| compound | symmetry | system | functional | remark | result |
|---|---|---|---|---|---|
| α-quartz SiO2 | P3221 | interstitial Na, net spin 1 μB at charge 0 and 0 μB at charge -1, in a metastable form at charge -1 | HISS | one charge is never the lowest (negative U); such values missed their lab check | relaxation energy (charge 0, from the geometry of charge -1) 3.76 eV; relaxation energy (charge -1, from the geometry of charge 0) 2.12 eV |
| alpha-aluminium oxide | R-3c | Au_i defect, total magnetic moment 0 μB for q = +1 and 1 μB for q = 0, metastable configuration at q = 0 | HISS | one charge is never the lowest (negative U); it has rearranged away from the named sites; such values missed their lab check | relaxation energy (charge +1, from the geometry of charge 0) 2.32 eV; Huang Rhys factor (charge +1, from the geometry of charge 0) 60; effective phonon energy (charge +1, along the +1/0 configuration coordinate) 34 meV; effective phonon energy (charge 0, along the +1/0 configuration coordinate) 31 meV; emission width at 0 K (hole capture at charge 0) 0.68 eV |
| wurtzite aluminium nitride | P63mc | Zr_Al defect, spin state with total moment 1 μB for defect charge 0 and 2 μB for defect charge -1 | DFT (r2SCAN) | such values missed their lab check | relaxation energy (charge 0, from the geometry of charge -1) 0.75 eV; Huang Rhys factor (charge 0, from the geometry of charge -1) 15; effective phonon energy (charge 0, along the 0/-1 configuration coordinate) 40 meV; relaxation energy (charge -1, from the geometry of charge 0) 0.68 eV; Huang Rhys factor (charge -1, from the geometry of charge 0) 14; effective phonon energy (charge -1, along the 0/-1 configuration coordinate) 40 meV |
| bixbyite In2O3 | Ia-3 | S on O's site, net spin 0 μB at charge +4 and 1 μB at charge +3, in a metastable form at charge +4 | HISS | the same atoms are lower as another defect; a lower electronic state was found; one charge is never the lowest (negative U); from an extrapolated curve; such values missed their lab check | relaxation energy (charge +3, from the geometry of charge +4) 3.38 eV |
| indium gallium zinc oxide (InGaZnO4) | P2/m | Vac_O–Vac_Zn, ordered cations, at the O site with nearest neighbours 2 Ga + 2 Zn (d_avg = 1.99 Å), spin moment 1 μB in the +1 charge state and 0 μB in the 0 charge state | hybrid DFT (HSE06) | one charge is never the lowest (negative U); such values missed their lab check | relaxation energy (charge +1, from the geometry of charge 0) 0.72 eV; Huang Rhys factor (charge +1, from the geometry of charge 0) 20; effective phonon energy (charge +1, along the +1/0 configuration coordinate) 28 meV; relaxation energy (charge 0, from the geometry of charge +1) 1.08 eV; Huang Rhys factor (charge 0, from the geometry of charge +1) 28; effective phonon energy (charge 0, along the +1/0 configuration coordinate) 33 meV |
| wurtzite gallium(III) nitride | - | Pb_Ga defect, spin state with total moment 1 μB for defect charge 0 and 0 μB for defect charge -1 | hybrid DFT (HSE06) | such values missed their lab check | relaxation energy (charge 0, from the geometry of charge -1) 0.69 eV; Huang Rhys factor (charge 0, from the geometry of charge -1) 15; effective phonon energy (charge 0, along the 0/-1 configuration coordinate) 41 meV; relaxation energy (charge -1, from the geometry of charge 0) 0.56 eV; Huang Rhys factor (charge -1, from the geometry of charge 0) 13; effective phonon energy (charge -1, along the 0/-1 configuration coordinate) 35 meV |
| beta-trisilicon tetranitride | - | Au_Si defect, spin state with total moment 2 μB for defect charge +1 and 1 μB for defect charge 0 | hybrid DFT (HSE06) | the spin is unsure; such values missed their lab check | relaxation energy (charge +1, from the geometry of charge 0) 0.50 eV; Huang Rhys factor (charge +1, from the geometry of charge 0) 7.8; effective phonon energy (charge +1, along the +1/0 configuration coordinate) 48 meV; relaxation energy (charge 0, from the geometry of charge +1) 0.63 eV; Huang Rhys factor (charge 0, from the geometry of charge +1) 9.1; effective phonon energy (charge 0, along the +1/0 configuration coordinate) 56 meV |
| hafnium zirconate (HfZrO4) | Pc | Co_Hf defect, total magnetic moment 4 μB for q = +1 and 5 μB for q = 0, metastable configuration at q = +1 | HISS | the same atoms are lower as another defect; may be a broken-symmetry spin state; such values missed their lab check | relaxation energy (charge +1, from the geometry of charge 0) 1.13 eV; Huang Rhys factor (charge +1, from the geometry of charge 0) 34; effective phonon energy (charge +1, along the +1/0 configuration coordinate) 28 meV; relaxation energy (charge 0, from the geometry of charge +1) 1.41 eV; Huang Rhys factor (charge 0, from the geometry of charge +1) 41; effective phonon energy (charge 0, along the +1/0 configuration coordinate) 30 meV |
| diamond cubic elemental silicon | - | S_Si–Ni_i, spin state with total moment 0 μB for defect charge +2 and 1 μB for defect charge +1 | DD-r2SCAN | such values missed their lab check | relaxation energy (charge +2, from the geometry of charge +1) 0.09 eV; Huang Rhys factor (charge +2, from the geometry of charge +1) 4.3; effective phonon energy (charge +2, along the +2/+1 configuration coordinate) 22 meV; relaxation energy (charge +1, from the geometry of charge +2) 0.07 eV; Huang Rhys factor (charge +1, from the geometry of charge +2) 3.6; effective phonon energy (charge +1, along the +2/+1 configuration coordinate) 21 meV |
| sinoite (disilicon dinitride oxide) | - | Vac_N defect, spin state with total moment 0 μB for defect charge +1 and 1 μB for defect charge 0 | DFT (r2SCAN) | the same atoms are lower as another defect; such values missed their lab check | relaxation energy (charge +1, from the geometry of charge 0) 1.27 eV; Huang Rhys factor (charge +1, from the geometry of charge 0) 37; effective phonon energy (charge +1, along the +1/0 configuration coordinate) 29 meV; relaxation energy (charge 0, from the geometry of charge +1) 1.44 eV; Huang Rhys factor (charge 0, from the geometry of charge +1) 37; effective phonon energy (charge 0, along the +1/0 configuration coordinate) 34 meV |
| zinc-blende SiGe | F-43m | Pd_Si defect, ordered alloy, total magnetic moment 1 μB for q = +1 and 0 μB for q = 0 | hybrid DFT (HSE06) | the same atoms are lower as another defect; the spin is unsure; such values missed their lab check | relaxation energy (charge +1, from the geometry of charge 0) 0.13 eV; Huang Rhys factor (charge +1, from the geometry of charge 0) 9.4; effective phonon energy (charge +1, along the +1/0 configuration coordinate) 13 meV; relaxation energy (charge 0, from the geometry of charge +1) 0.13 eV; Huang Rhys factor (charge 0, from the geometry of charge +1) 9.7; effective phonon energy (charge 0, along the +1/0 configuration coordinate) 14 meV |
| m-hafnium dioxide | - | Zr_Hf–Vac_O, 4-fold Hf-coordinated O site, mean distance 2.20 Å, total magnetic moment 0 μB for q = 0 and 1 μB for q = -1 | hybrid DFT (HSE06) | such values missed their lab check | relaxation energy (charge 0, from the geometry of charge -1) 0.81 eV; Huang Rhys factor (charge 0, from the geometry of charge -1) 19; effective phonon energy (charge 0, along the 0/-1 configuration coordinate) 33 meV; relaxation energy (charge -1, from the geometry of charge 0) 0.73 eV; Huang Rhys factor (charge -1, from the geometry of charge 0) 17; effective phonon energy (charge -1, along the 0/-1 configuration coordinate) 32 meV |
| hexagonal La2O3 | P-3m1 | Zn on La's site, net spin 1 μB at charge -2 and 0 μB at charge -3 | hybrid DFT (HSE06) | one charge is never the lowest (negative U); such values missed their lab check | relaxation energy (charge -2, from the geometry of charge -3) 1.57 eV; Huang Rhys factor (charge -2, from the geometry of charge -3) 56; effective phonon energy (charge -2, along the -2/-3 configuration coordinate) 25 meV; relaxation energy (charge -3, from the geometry of charge -2) 1.33 eV; Huang Rhys factor (charge -3, from the geometry of charge -2) 61; effective phonon energy (charge -3, along the -2/-3 configuration coordinate) 18 meV |
| diamond-cubic germanium | Fd-3m | Ti_Ge defect, spin state with total moment 0 μB for defect charge 0 and 1 μB for defect charge -1 | DFT (r2SCAN) | such values missed their lab check | relaxation energy (charge 0, from the geometry of charge -1) 0.03 eV; Huang Rhys factor (charge 0, from the geometry of charge -1) 1.7; effective phonon energy (charge 0, along the 0/-1 configuration coordinate) 16 meV; relaxation energy (charge -1, from the geometry of charge 0) 0.03 eV; Huang Rhys factor (charge -1, from the geometry of charge 0) 1.7; effective phonon energy (charge -1, along the 0/-1 configuration coordinate) 16 meV |
| baddeleyite (zirconium oxide) | - | Vac_O defect, O site surrounded by 3 Zr atoms averaging 2.09 Å away, m_tot(q = +1) = 1 μB, m_tot(q = 0) = 0 μB, q = 0 not in its ground-state configuration | DD-r2SCAN | such values missed their lab check | relaxation energy (charge +1, from the geometry of charge 0) 0.95 eV; Huang Rhys factor (charge +1, from the geometry of charge 0) 24; effective phonon energy (charge +1, along the +1/0 configuration coordinate) 33 meV; relaxation energy (charge 0, from the geometry of charge +1) 0.88 eV; Huang Rhys factor (charge 0, from the geometry of charge +1) 23; effective phonon energy (charge 0, along the +1/0 configuration coordinate) 31 meV |
| β-Ga2O3 | C2/m | vacancy of O, on the O site with 4 Ga neighbours at a mean 2.01 Å, net spin 0 μB at charge +2 and 1 μB at charge +1, in a metastable form at charge +1 | hybrid DFT (HSE06) | one charge is never the lowest (negative U); such values missed their lab check | relaxation energy (charge +2, from the geometry of charge +1) 1.05 eV; Huang Rhys factor (charge +2, from the geometry of charge +1) 30; effective phonon energy (charge +2, along the +2/+1 configuration coordinate) 28 meV; effective phonon energy (charge +1, along the +2/+1 configuration coordinate) 22 meV |
| 4H-SiC | P63mc | vacancy of Si, on the quasi-cubic site of Si, net spin 3 μB at charge -1 and 2 μB at charge -2, in a metastable form at charge -1 | DFT (r2SCAN) | such values missed their lab check | relaxation energy (charge -1, from the geometry of charge -2) 0.29 eV; Huang Rhys factor (charge -1, from the geometry of charge -2) 3.9; effective phonon energy (charge -1, along the -1/-2 configuration coordinate) 64 meV; relaxation energy (charge -2, from the geometry of charge -1) 0.28 eV; Huang Rhys factor (charge -2, from the geometry of charge -1) 3.6; effective phonon energy (charge -2, along the -1/-2 configuration coordinate) 67 meV |
| CuAu-I ordered InGaAs2 | - | As_In defect, spin state with total moment 0 μB for defect charge +2 and 1 μB for defect charge +1 | hybrid DFT (HSE06) | such values missed their lab check | relaxation energy (charge +2, from the geometry of charge +1) 0.17 eV; Huang Rhys factor (charge +2, from the geometry of charge +1) 9.5; effective phonon energy (charge +2, along the +2/+1 configuration coordinate) 17 meV; relaxation energy (charge +1, from the geometry of charge +2) 0.17 eV; Huang Rhys factor (charge +1, from the geometry of charge +2) 9.8; effective phonon energy (charge +1, along the +2/+1 configuration coordinate) 17 meV |
| wurtzite ZnO | P63mc | vacancy of O next to a vacancy of O, net spin 1 μB at charge +1 and 0 μB at charge 0 | DFT (r2SCAN) | one charge is never the lowest (negative U); the pair isn't bound at some charges; such values missed their lab check | relaxation energy (charge +1, from the geometry of charge 0) 0.77 eV; Huang Rhys factor (charge +1, from the geometry of charge 0) 46; effective phonon energy (charge +1, along the +1/0 configuration coordinate) 13 meV; relaxation energy (charge 0, from the geometry of charge +1) 0.94 eV; Huang Rhys factor (charge 0, from the geometry of charge +1) 42; effective phonon energy (charge 0, along the +1/0 configuration coordinate) 19 meV |
| zinc-blende indium(III) arsenide | - | N_i defect | DD-RSH-CAM | a lower state may be missing; unreliable, as a larger cell changes the relaxation energy greatly; this method missed its lab check on levels | relaxation energy (hole capture at charge 0) 0.31 eV; mean phonon energy (hole capture at charge 0) 23 meV |
| zinc-blende gallium(III) arsenide | - | Si_Ga–Vac_As, total magnetic moment 0 μB for q = +2 and 1 μB for q = +1, metastable configuration at q = +2 | hybrid DFT (HSE06) | one charge is never the lowest (negative U); the pair isn't bound at some charges; such values missed their lab check | relaxation energy (charge +2, from the geometry of charge +1) 0.92 eV; relaxation energy (charge +1, from the geometry of charge +2) 0.36 eV |